Simulation summary

Pr2PdO4 (space group I4/mmm) was studied in r2SCAN meta-GGA, where its density equals 7.38 g/cm³ and its energy above the convex hull of competing phases equals 49 meV per atom.

Cd2Zn2(SH)S3Br (space group P21/m) was studied in r2SCAN+rVV10, where its density equals 4.24 g/cm³, its energy above the convex hull of competing phases equals 32 meV per atom and its cohesive energy per atom equals 2.98 eV per atom.